Q: What does HSE06 ΔSCF on r2SCAN+rVV10 geometries give for a surface Si atom (bonded to 3 Si, and to Ru of the adsorbate; 2.6 Å below the adsorbate-free surface's top heavy atom) beside reacted RuO4 (split into O2Ru (on Si) and 2 × O (on Si)) on Si(100)-(2×1), with one F on each dimer atom (coverage 0.85 per nm²) (remark: its lab check passed, but had no case like this; other products may be lower)?
A: The core-level Si 2p3/2 binding energy (from the vacuum level of the adsorbate-free surface, calibrated to one measured line) is 105.93 eV and the core-level Si 2p3/2 binding-energy shift (relative to the substrate's own line) is 0.21 eV.